At the DFT-PBEsol level, MgBe5S2Te4 [P3m1] (under uniaxial strain of -1.5% in the [0001] direction) shows an E(ε) − E(0) of 1.893 meV atom⁻¹ and a uniaxial stress (tension positive) of -1.942 GPa. At the optB88-vdW level, wurtzite ZnO [P63mc] (-1% uniaxial strain along [1-100]) shows an E(ε) − E(0) of 0.417 meV atom⁻¹ and a uniaxial stress (tension positive) of -1.158 GPa. At the DFT-r2SCAN level, Al2AsSb [R3m] (-1% uniaxial strain along [11-20]) shows an E(ε) − E(0) of 0.821 meV atom⁻¹ and a uniaxial stress (tension positive) of -0.998 GPa. According to LAK, RbCsMgBrCl3 [I4mm] (+3% equibiaxial strain in (001)) has an E(ε) − E(0) of 7.528 meV atom⁻¹ and an average in-plane stress (tensile positive) of 1.273 GPa. According to DFT (LDA), intermetallic CaMg2Bi2 [P-3m1] (biaxially strained by +1.5% in the (0001) plane, cell otherwise fixed) has an E(ε) − E(0) of 4.416 meV atom⁻¹ and an average in-plane stress (tensile positive) of 1.580 GPa. At the DFT-PBEsol level, beta-silicon nitride [P63/m] (shear strain of +1.12% between the [0001] and [11-20] directions) shows an E(ε) − E(0) of 0.396 meV atom⁻¹ and a shearing stress of 1.082 GPa. According to DFT-HSE06, ZrFeRhGa [F-43m] (-0.75% biaxial strain in the (001) plane) has an E(ε) − E(0) of 1.830 meV atom⁻¹ and an average in-plane stress (tensile positive) of -2.717 GPa. At the DFT-PBEsol level, hexagonal cadmium selenide (-0.5% equibiaxial strain in (0001)) shows an E(ε) − E(0) of 0.445 meV atom⁻¹ and an average in-plane stress (tensile positive) of -0.427 GPa. At the PET-OMAD-S (machine-learned potential) level, RbIn4I5 (rubidium indium iodide) [I4/m] (biaxially strained by +2.25% in the (001) plane, cell otherwise fixed) shows an E(ε) − E(0) of 5.357 meV atom⁻¹ and an average in-plane stress (tensile positive) of 0.860 GPa. According to AM05, Ge3Si [P3m1] (-1% biaxial strain in the (0001) plane) has an E(ε) − E(0) of 2.522 meV atom⁻¹ and an average in-plane stress (tensile positive) of -1.851 GPa. At the DFT (LDA) level, In2GaP2As [I-4m2] (-1.5% biaxial strain in the (001) plane) shows an E(ε) − E(0) of 3.449 meV atom⁻¹ and an average in-plane stress (tensile positive) of -1.562 GPa. At the DFT-r2SCAN level, ordered Cd0.25Hg0.5Zn0.25Te [P-4m2] (-1% equibiaxial strain in (110)) shows an E(ε) − E(0) of 0.959 meV atom⁻¹ and an average in-plane stress (tensile positive) of -0.462 GPa.